Computed values

r²SCAN+rVV10 run on cinnabar-type HgSe in P3221, (10-10) surface finished: ionization energy = 5.68 eV; vs lab value: HgSe (F-43m): ionisation energy 5.8 eV (photoelectric threshold)